{"formula": "V4Cr3", "sg": "Cm", "xc": "DFT-r2SCAN", "mean Bader basin volume (V) [Å³]": 12.0, "mean Bader basin volume (Cr) [Å³]": 13.6}
{"formula": "orthorhombic Mn2 Se4 Si1", "sg": "Pnma", "xc": "DFT-r2SCAN", "mean Bader basin volume (Mn) [Å³]": 12.8, "mean Bader basin volume (Si) [Å³]": 8.6, "mean Bader basin volume (Se) [Å³]": 31.6}